Calculated properties

Crystal; System; Theory; Remark; Result
Pca2_1 ZrO2 (101) slab in vacuum (8 cation layers); polar axis [001], (1×2) surface cell of 74 Å² with 3 × (F⁻ adsorbed on the P+ surface, F substituted for O on the P− surface); one-shot HSE06 on r2SCAN+rVV10 orbitals and geometries; "not checked against measurements; the k-mesh can miss a band edge"; "ionization potential (IP) on the positive-polarization side 8.22 eV; ionization energy of the negative polar surface 7.03 eV; EA (positive polar face) 3.59 eV; depth of the conduction band minimum below the vacuum level of the negative polar face 2.41 eV; calculated bandgap (counting any surface states) 4.62 eV"
a free-standing (100) film of 12 cation layers cut from polar orthorhombic (Pmn21) HfO2; indexed on a 3.4 × 5.1 × 3.8 Å cell, bare; one-shot HSE06 on r2SCAN+rVV10 orbitals and geometries; "this method missed its lab check; the k-mesh can miss a band edge"; ionization energy (IE) from the bulk VBM to the mean vacuum level of the two faces 6.49 eV
isolated slab with 6 metal-atom layers built from bulk P21/c Hf0.5Zr0.5O2 in the (100) orientation; alternately stacked Hf and Zr planes, 2 Cl replacing one O at a coverage of 1 substitution(s) per 27 Å² cell on each face; one-shot HSE06 on r2SCAN+rVV10 orbitals and geometries; "not checked against measurements; the k-mesh can miss a band edge"; "ionization energy averaged over both surfaces 8.70 eV; electron affinity averaged over both surfaces 4.22 eV; calculated bandgap (counting any surface states) 4.47 eV"